Calculated properties

YInSe2 [R-3m] (share: 50) was studied in r²SCAN0 with 50% exact exchange, where its electronic band gap from r²SCAN0 with an exact-exchange fraction of 50% equals 3.01 eV.